DFT results

pair of neutral Al and Cu atoms in vacuum, state: lowest found, energy reference: free atoms by scalar-relativistic CCSD(T) (remark: not checked against measurements) -> pair interaction energy at an interatomic distance of 1.8 Å -0.513 eV, pair interaction energy at an interatomic distance of 2 Å -1.784 eV
an isolated pair of neutral Ca and Nb atoms, lowest electronic state found, relative to the separate atoms by scalar-relativistic r2SCAN (remark: not checked against measurements) -> pair interaction energy at an interatomic distance of 1.2 Å 53.00 eV, pair interaction energy at an interatomic distance of 1.3 Å 34.99 eV, pair interaction energy at an interatomic distance of 1.4 Å 22.76 eV, pair interaction energy at an interatomic distance of 1.5 Å 14.60 eV, pair interaction energy at an interatomic distance of 1.6 Å 9.220 eV, pair interaction energy at an interatomic distance of 1.8 Å 3.513 eV
pair of neutral Se and I atoms in vacuum, state: lowest found, energy reference: free atoms by scalar-relativistic r2SCAN (remark: not checked against measurements) -> pair interaction energy at an interatomic distance of 1.3 Å 64.63 eV, pair interaction energy at an interatomic distance of 1.4 Å 43.10 eV, pair interaction energy at an interatomic distance of 1.5 Å 28.12 eV, pair interaction energy at an interatomic distance of 1.6 Å 17.72 eV, pair interaction energy at an interatomic distance of 1.8 Å 5.716 eV, pair interaction energy at an interatomic distance of 2 Å 0.360 eV
an isolated pair of neutral Nb and Tc atoms, lowest electronic state found, relative to the separate atoms by scalar-relativistic CCSD(T) (remark: not checked against measurements; less sure, as one determinant describes the pair poorly) -> pair interaction energy at an interatomic distance of 1.1 Å 103.0 eV, pair interaction energy at an interatomic distance of 1.2 Å 58.81 eV, pair interaction energy at an interatomic distance of 1.3 Å 31.84 eV, pair interaction energy at an interatomic distance of 1.4 Å 15.34 eV, pair interaction energy at an interatomic distance of 1.5 Å 5.384 eV, pair interaction energy at an interatomic distance of 1.6 Å -0.209 eV
pair of neutral Cu and Hf atoms in vacuum, state: lowest found, energy reference: free atoms by scalar-relativistic LDA (remark: not checked against measurements; lacks spin-orbit coupling, which matters here) -> pair interaction energy at an interatomic distance of 1.6 Å 5.526 eV, pair interaction energy at an interatomic distance of 1.8 Å 0.512 eV, pair interaction energy at an interatomic distance of 2 Å -1.709 eV, pair interaction energy at an interatomic distance of 2.2 Å -2.555 eV
pair of neutral O and Bi atoms in vacuum, state: lowest found, energy reference: free atoms by scalar-relativistic LDA (remark: not checked against measurements) -> pair interaction energy at an interatomic distance of 0.5 Å 1058.5 eV, pair interaction energy at an interatomic distance of 0.6 Å 592.0 eV, pair interaction energy at an interatomic distance of 0.7 Å 345.5 eV, pair interaction energy at an interatomic distance of 0.8 Å 209.0 eV
pair of neutral Ti and Bi atoms in vacuum, state: lowest found, energy reference: free atoms by scalar-relativistic ωB97M-V (remark: not checked against measurements; lacks spin-orbit coupling, which matters here) -> pair interaction energy at an interatomic distance of 1.1 Å 135.2 eV, pair interaction energy at an interatomic distance of 1.2 Å 91.96 eV, pair interaction energy at an interatomic distance of 1.3 Å 61.88 eV, pair interaction energy at an interatomic distance of 1.4 Å 41.67 eV, pair interaction energy at an interatomic distance of 1.5 Å 28.22 eV, pair interaction energy at an interatomic distance of 1.6 Å 18.83 eV
pair of neutral N and As atoms in vacuum, state: lowest found, energy reference: free atoms by scalar-relativistic ωB97M-V (remark: not checked against measurements) -> pair interaction energy at an interatomic distance of 1.5 Å -4.448 eV